Cd1 Mg2 O6 Zn3 (Cm), ε$_{biax}$ = -0.5% in the (001) plane / DFT-PBEsol / mean atomic volume: 12 Å³/atom
Co1 Si1 V1 (Pnma) / DFT (LDA) / density of states N(E) averaged over approximately E$_F$ ± 0.4 eV: 0.815 states/eV per atom